Simulation summary

At the r2SCAN+rVV10 level, wurtzite ZnO with 4.17% Ca on the cation sublattice (fully relaxed, single Zn46Ca2O48 SQS) shows a mean Bader charge of Zn of 1.29 e, a mean Bader charge of Ca of 1.53 e and a mean Bader charge of O of -1.30 e.
According to HISS, interstitial O in amorphous In-Ga oxide (In:Ga = 2:1) (at a site where it rests at charge 0 as a peroxide ion, with O bonded to Ga at 1.86 Å, In at 2.17 Å, and O bonded to In at 2.22 Å, In at 2.52 Å) (remark: a learned potential made the glass; not checked against measurements, and a related check on crystals missed; a single hole may be bound too weakly; one site in one model; includes a lasting rearrangement of the glass; a lower form of another sort isn't counted) has an effective correlation energy U of -1.29 eV.
At the RPBE level, Si3N4 (P63/m) (β-Si3N4-type structure, in biaxial tension in (10-10), equal strains in the plane, free along its normal) shows a mean in-plane true stress (at 12% biaxial strain) of 36.9 GPa and a mean in-plane true stress (at 13% biaxial strain) of 38.1 GPa.
At the transition-state theory on rev-vdW-DF2//r2SCAN+rVV10 level, the reaction O-H* + Zr(NMe2)4 → O-Zr(NMe2)3* + HNMe2 (Zr(NMe2)4 = tetrakis(dimethylamido)zirconium) at a full inhibitor layer of acetic acid (bound by AcOH + OH* → C2H3O2* + H2O; 3.4 per nm²) on non-crystalline SiO2 with 4.1 surface OH groups per square nanometer (at a gas pressure of 10 Pa, in a 1.45 nm² simulation cell) (remark: not checked against measurements; from a constrained structure, not a true saddle; one patch of a glass that a learned potential made; the slab has a lower form; with estimated vibrations) shows a log10 of the net rate per site in s⁻¹, ignoring competing reactions (150 °C) of -8.9, a log10 of the net rate per site in s⁻¹, ignoring competing reactions (250 °C) of -8.3 and a log10 of the net rate per site in s⁻¹, ignoring competing reactions (350 °C) of -7.7.
At the r2SCAN+rVV10 level, the reaction [C6H6N]* + MoO2Cl2 → Cl* + [C6H6N]MoO2Cl at a full inhibitor layer of aniline (bound by aniline + OH* → C6H6N* + H2O; 4.3 per nm²), less one molecule per cell, on amorphous InGaZnO4 with 6.9 OH per nm² (1.16 nm² cell) (remark: an unconfirmed saddle; one patch of a glass that a learned potential made; the slab has a lower form) shows a reacting Mo-N distance at the transition state of 2.41 Å, a reacting Cl-Zn distance at the transition state of 2.30 Å, a reacting Mo-Cl distance at the transition state of 2.60 Å and a reacting N-Zn distance at the transition state of 2.37 Å.
At the r2SCAN-D4//ωB97X-D3(BJ) level, gaseous Se(NMe2)⁺ (singlet, cation of: (dimethylamido)selenium) shows an electronic energy of the triplet relative to the singlet of 0.32 eV.
According to r2SCAN+rVV10, Si(111), with one Cl on each top Si atom (remark: a thin slab's edges, which may be those of its other face) has a valence band maximum relative to the vacuum level of -5.93 eV and a conduction band minimum relative to the vacuum level of -4.74 eV.
According to r2SCAN-D4/SMD//B3LYP-D4, water-induced Ge–Si bond scission in aqueous GeH(GeH3)2-SiH3 (a molecular model of SiGe) (+3 explicit H2O, pure H2O, direct, no adduct) (remark: this method missed its lab check; ωB97M-V's barriers for Ge and SiGe are far above those from measured etch rates) has a Gibbs energy barrier at 25 °C (largest rise from the reactants or any minimum reached first) of 205.3 kJ/mol and a log10 of the Eyring rate per bond in s⁻¹ (25 °C, in pure water) of -23.2.
At the ωB97X-D3(BJ) level, gaseous HfCpH⁻ (doublet, anion of: (cyclopentadienyl)hydridohafnium) shows a shortest Hf-C distance (center to ligand) of 2.472 Å, a longest Hf-C distance (center to ligand) of 2.603 Å, a Hf-H distance (center to ligand) of 1.926 Å and a Cp-Hf-H angle of 175 degrees.
At the r2SCAN+rVV10 level, a free-standing (110) slab of tetragonal (P42/nmc) ZrO2 with 6 cation layers (indices for (a, b, c) = (3.6, 3.6, 5.2) Å, 2 HCl(ads) per 26 Å² on each side) (remark: not checked against measurements; it may have no barrier to the lower form; only metastable) shows a surface energy (mean of both faces, relative to the crystal and free HCl at 0 K) of 0.0 J/m², an energy relative to the bulk monoclinic (P21/c) phase and free HCl at 0 K of 57.6 meV per cation, an energy change from the bare film (per HCl taken up, negative if favorable) of -1.774 eV and an energy above the lowest structure found for this film of 77 meV per cation.
At the r2SCAN+rVV10//rev-vdW-DF2 level, the reaction MoH(EtCp)* → MoH* + (EtCp)* on Mo(110) (remark: the same calculation in rev-vdW-DF2 missed its lab check; the saddle has no imaginary mode on a rigid slab) shows an activation barrier from the adsorbed reactant of 0.49 eV.
At the LAK on r2SCAN geometries level, a Zn atom (bonded to 4 O; 2.37 Å from the defect) at an O vacancy (charge +2; the missing O was bonded to 1 Ga and 3 Zn; nearest metals Zn at 2.2 Å, Zn at 2.4 Å, Ga at 2.7 Å, Zn at 2.9 Å and In at 3.5 Å) in amorphous oxide with a metal composition of In:Ga:Zn = 1:2:1 (remark: such values missed their lab check; a learned potential made the glass) shows a quadrupole coupling C_Q of ⁶⁷Zn of 46.9 MHz.
At the r2SCAN with HSE06 band edges level, the point defect Ni_C in diamond (C) (remark: this method missed its lab check) shows a highest stable charge of 2 e and a lowest stable charge of -2 e.
At the harmonic transition-state theory on r2SCAN+rVV10//rev-vdW-DF2 level, the reaction Zn(Me-amd)(C2H5)* → Zn(Me-amd)* + C2H5* on Ir(111) (Me-amd: N,N'-dimethylacetamidinate) (remark: the same calculation in rev-vdW-DF2 missed its lab check on barriers; an earlier saddle may be higher) shows a log10 of the forward rate constant in s⁻¹ (200 °C) of 9.9, a log10 of the forward rate constant in s⁻¹ (300 °C) of 10.4, a log10 of the forward rate constant in s⁻¹ (400 °C) of 10.6, a log10 of the backward rate constant in s⁻¹ (300 °C, per site at unit coverages) of 6.0 and a log10 of the reaction probability per collision from the gas (300 °C) of 0.0.
According to PBEsol on HSE06 geometries, interstitial N in wurtzite ZnO (P63mc) (charge +1, spin 1, about Cs symmetry, nucleus: N with 1 O at 1.25 Å and 2 Zn at 2.07 Å, part of the defect and with the most spin) has an isotropic ¹⁴N hyperfine coupling a of 12.5 MHz, an axial ¹⁴N hyperfine coupling b (A∥ = a + 2b) of -14.8 MHz, a quadrupole coupling eQVzz/h of ¹⁴N of 2.07 MHz and a net spin on the atom (in its Voronoi cell) of 1.050 electrons.
At the ωB97M-V//ωB97X-D3(BJ) level, the gas-phase ion-pair formation e⁻ + Sn(OtBu)2 → Sn(OtBu)⁺ + OtBu⁻ + e⁻ (remark: not checked against measurements) shows a thermochemical threshold energy at 0 K of 8.02 eV.